First-principles data

When CsRbSr₂F₆ [R3, rhombohedral] is calculated with DFT-PBE, the total magnetic moment per atom is 0.0 μB per atom. When LiCoFe₄O₈ [R3m, rhombohedral] is calculated with r2SCAN+U, the total magnetic moment per atom is 0.4 μB per atom. We ran DFT-r2SCAN on VCo₂Pt₂ [P4/m, tetragonal] and found that its mean atomic volume is 13 Å³ per atom. When Tl₂BiF₅ [Cmcm, orthorhombic] is calculated with DFT-HSE06, the calculated band-gap energy is 4.5 eV. We ran DFT (LDA) on La₂GaGe₂ [Amm2, orthorhombic] and found that its calculated density is 7.02 g/cc and its N(E_F) is 0.70 per eV per atom. When Li₄TiTcO₆ [C2/m, monoclinic] is calculated with DFT-r2SCAN, the mean atomic volume is 9 Å³ per atom. We ran DFT-PBEsol on Ra₃AsI₃ [Pmmm, orthorhombic] (compare: mixture) and found that its electronic band gap from the PBE functional revised for solids (PBEsol) is 1.07 eV. When Sr₂PdSb [Fm3̄m, cubic] is calculated with DFT-r2SCAN, the mean atomic volume is 29 Å³ per atom. We ran r2SCAN+rVV10 on PbMg2I6 [P-31m] and found that its Pb s-orbital contribution to the top of the valence band is 13 %. We ran DD-r2SCANH with spin-orbit coupling on Zn₂P₂Se₆ [R3̄, rhombohedral] and found that its bandgap difference (lowest direct − fundamental, DD-r2SCANH) is 0.18 eV. When NiO(OH) [Cmc21] is calculated with DFT-HSE06, the mean atomic volume is 8 Å³ per atom. We ran DFT-r2SCAN on Lu2Sn3Ge [Pmma] and found that its mean atomic volume is 24 Å³ per atom. We ran DFT-r2SCAN on Li₅Mn₆N₆ [I4/mmm, tetragonal] and found that its total magnetic moment per atom is 0.0 μB per atom. We ran DFT-r2SCAN on AlOBr [Pmmn, orthorhombic] and found that its mean atomic volume is 17 Å³ per atom. We ran HSEsol on Na₃Tm₅Ag₂Te₁₀ [P3̄m1, trigonal] and found that its calculated density is 6.92 g/cc and its ΔE vs. competing phases is 9 meV per atom. When Co₂FeInSe₄ [I2₁2₁2₁, orthorhombic] is calculated with DFT-r2SCAN, the mean atomic volume is 23 Å³ per atom.